DFT results

formula & system & functional & remark & result \\
\hline
CF2 on bare TiO2 anatase (001) & adsorbed without dissociation, 0.78/nm² & r2SCAN+rVV10 & the real surface's reconstruction is left out; the surface is metastable, as it has a lower form; at best metastable, as a reacted form is lower in r2SCAN+rVV10; a bond of the surface opens & deformation energy of the surface 1.23 eV; deformation energy of the adsorbate 0.26 eV; interaction energy of the deformed adsorbate and surface -4.43 eV; nonlocal dispersion term of the adsorption energy -0.16 eV; zero-point energy change on adsorption 0.10 eV; highest harmonic wavenumber of the adsorbate 1085 cm-1 \\
acetylacetone (enol) adsorbed on bare α-Al2O3(1-102) & adsorbed without dissociation, 0.82/nm² & r2SCAN+rVV10 & at best metastable, as a reacted form is lower in r2SCAN+rVV10 & deformation energy of the surface 0.31 eV; deformation energy of the adsorbate 0.18 eV; interaction energy of the deformed adsorbate and surface -2.63 eV; nonlocal dispersion term of the adsorption energy -0.52 eV \\
MoO2Cl2 adsorbate on fluorinated MgO(111), σ(bridging F) = 13.1 nm⁻² & adsorbed without dissociation, 1.09/nm² & r2SCAN+rVV10 & - & deformation energy of the surface 0.01 eV; deformation energy of the adsorbate 0.00 eV; interaction energy of the deformed adsorbate and surface -0.38 eV; nonlocal dispersion term of the adsorption energy -0.26 eV; zero-point energy change on adsorption 0.01 eV; highest harmonic wavenumber of the adsorbate 1034 cm-1 \\
ZnEt2 adsorbed on AlN(0001), with three F for every four top Al atoms & adsorbed without dissociation, 1.00/nm² & r2SCAN+rVV10 & the slab has an unscreened polarization field; at best metastable, as a reacted form is lower in r2SCAN+rVV10; a bond of the surface opens & deformation energy of the surface 1.83 eV; deformation energy of the adsorbate 1.43 eV; interaction energy of the deformed adsorbate and surface -5.81 eV; nonlocal dispersion term of the adsorption energy -0.59 eV \\
GaMe3 adsorbed on bare 4H-SiC(11-20) & adsorbed without dissociation, 0.93/nm² & r2SCAN+rVV10 & partly dissociated, with a bond stretched by over 18%; at best metastable, as a reacted form is lower in r2SCAN+rVV10 & deformation energy of the surface 1.41 eV; deformation energy of the adsorbate 7.06 eV; interaction energy of the deformed adsorbate and surface -11.10 eV; nonlocal dispersion term of the adsorption energy -0.48 eV \\
NF3 on the GaN(0001) surface with 3/4 ML NH2 and 1/4 ML NH3 on the top Ga atoms & adsorbed without dissociation, 0.95/nm² & r2SCAN+rVV10 & the slab has an unscreened polarization field & deformation energy of the surface 0.00 eV; deformation energy of the adsorbate 0.00 eV; interaction energy of the deformed adsorbate and surface -0.20 eV; nonlocal dispersion term of the adsorption energy -0.13 eV; zero-point energy change on adsorption 0.01 eV; highest harmonic wavenumber of the adsorbate 1038 cm-1 \\
H2O2 on the pristine bixbyite In2O3 (111) surface & adsorbed without dissociation, 0.56/nm² & r2SCAN+rVV10 & at best metastable, as a reacted form is lower in r2SCAN+rVV10 & deformation energy of the surface 0.09 eV; deformation energy of the adsorbate 0.12 eV; interaction energy of the deformed adsorbate and surface -1.47 eV; nonlocal dispersion term of the adsorption energy -0.18 eV; zero-point energy change on adsorption 0.05 eV; highest harmonic wavenumber of the adsorbate 3700 cm-1 \\
acetylacetone (enol) adsorbed on bare WC(0001), ending in W & adsorbed without dissociation, 1.14/nm² & r2SCAN+rVV10 & - & deformation energy of the surface 0.33 eV; deformation energy of the adsorbate 2.73 eV; interaction energy of the deformed adsorbate and surface -5.94 eV; nonlocal dispersion term of the adsorption energy -0.81 eV \\